First-principles data

We ran DFT (r2SCAN) on Au3Pd2Sr3 (#63) and found that its volume is 26 Å³/atom. We ran r2SCAN+rVV10 on Sb3Se6Te (#11) and found that its volume is 29 Å³/atom. We ran DFT (r2SCAN) on CuLaPd4Sn2 (#166) and found that its volume is 19 Å³/atom. When Ag5Ga2La (#71) is calculated with DFT (r2SCAN), the field gradient Vzz (La) is -8.71 ×10²¹ V/m², the field gradient's asymmetry (La) is 0.57, the quadrupole coupling size (La) is 43.4 MHz, the highest NQR line (La) is 8.99 MHz, the field gradient Vzz (Ga) is -3.82 ×10²¹ V/m² and the field gradient's asymmetry (Ga) is 0.88. We ran r2SCAN+U+rVV10 shifted to the HSE06 gap on hohmannite (Fe2O(SO4)2·8H2O) (P-1) and found that its refractive index at 589 nm (at 34° from b) is 1.61, its refractive index at 589 nm (at 23° from a) is 1.67 and its refractive index at 589 nm (at 47° from c) is 1.68. When Sr7TiN6 (Pbcn) is calculated with DFT (r2SCAN), the hole mass (along a) is 5.9 m_e, the hole mass (along c) is 11 m_e and the hole mass (along b) is 21 m_e. When RbBeSnBr5 (C2/c) is calculated with r2SCAN+rVV10, the energy above hull is 68 meV/atom, the cohesive energy is 3.15 eV/atom, the density is 3.83 g/cm³ and the formation energy with spin-orbit coupling is -1.199 eV/atom. We ran DFT (r2SCAN) on IrGe (P63/mmc) and found that its states at the Fermi level is 0.34 per eV per atom. We ran DFT (r2SCAN) on BaGa3Ru (#221) and found that its nearest neighbours (Ru–Ga) is 2.42 Å and its nearest neighbours (Ba–Ga) is 3.42 Å. We ran r2SCAN+rVV10 on Ba3Rh4Sb4 (#71) and found that its volume is 26 Å³/atom. We ran hybrid DFT (HSE06) on MgVO3 (Cmcm) and found that its computed least direct gap is 4.25 eV. We ran r2SCAN+rVV10 on Ba2BiCa2SbSe (#107) and found that its elastic constant (C11) is 87.6 GPa, its elastic constant (C12) is 10.2 GPa, its elastic constant (C13) is 10.4 GPa, its elastic constant (C33) is 81.7 GPa, its elastic constant (C44) is 13.6 GPa and its elastic constant (C66) is 20.6 GPa.